Calculated properties

| compound | functional | remark | harmonic heat capacity at 100 K [J/(g K)] | harmonic heat capacity at 150 K [J/(g K)] | harmonic heat capacity at 200 K [J/(g K)] | harmonic heat capacity at 250 K [J/(g K)] | harmonic heat capacity at 300 K [J/(g K)] | harmonic heat capacity at 400 K [J/(g K)] |
|---|---|---|---|---|---|---|---|---|
| amorphous Hf70Ba30 oxide | r2SCAN+rVV10 | a learned potential made the glass | 0.133 | 0.186 | 0.226 | 0.255 | 0.276 | 0.302 |